DFT results

r²SCAN run on La₂₃ThOTe₄₆ [P1, #1] finished: V/N = 33 Å3/atom